[rev-vdW-DF2] reaction ZrCp2Cl* → ZrCpCl* + (Cp)* on Si-terminated ZrSi2(021) (axes c < a < b) (remark: DFT didn't follow the whole path): Zr-C separation at the saddle point for the dissociating bond = 2.97 angstrom, absolute value of the transition-state imaginary frequency, frozen slab = 72 1/cm, Q_ads^TS (Bader, net) = 0.16 e, ΔZPE‡ (forward) = -0.08 eV
[HSE06 hybrid DFT] C vacancy near the SiO2/SiC (4H) interface on the polar faces, structure model 3, 0.7 Å into the 4H-SiC from interface 2, the C face, (000-1), of 4H-SiC against SiO2, at a site bonded to 4 Si, Fermi level at the VBM of 4H-SiC, against graphite (remark: one site in one model; not checked against measurements): formation energy (q = +1) = 2.81 eV, formation energy (q = -1) = 7.40 eV, formation energy (q = -2) = 10.43 eV